{"formula": "the gas-phase dissociative ionization e⁻ + CrCl4 → CrCl3 + Cl⁺ + 2 e⁻", "xc": "ωB97M-V//ωB97X-D3(BJ)", "remark": "not checked against measurements", "0 K thermochemical threshold energy [eV]": 15.25}
{"formula": "Mo(C2H5)I3* fragmentation step giving MoI3* + C2H5* on an Mo(110) slab", "xc": "harmonic transition-state theory on rev-vdW-DF2", "remark": "this method missed its lab check on barriers; the barrier may be too low, as DFT didn't follow the whole path", "log10 of the rate constant of the forward reaction in s⁻¹ at 200 °C": 9.6, "log10 of the rate constant of the forward reaction in s⁻¹ at 300 °C": 10.2, "log10 of the rate constant of the forward reaction in s⁻¹ at 400 °C": 10.5}